Computed values

[r2SCAN+rVV10] clean NiSi(010) (Pnma setting, b the shortest axis), surface Si atom (bonded to 4 Ni and Si, and to N of the adsorbate; level with the adsorbate-free surface's top heavy atom) beside intact adsorbed NH3, coverage 0.89 per nm² (remark: the thin slab distorts; the surface is metastable, as it has a lower form): shortest bond length Si-Ni = 2.23 Å, longest bond length Si-Ni = 2.40 Å, bond length Si-Si = 2.45 Å, bond length Si-N (to the adsorbate) = 1.95 Å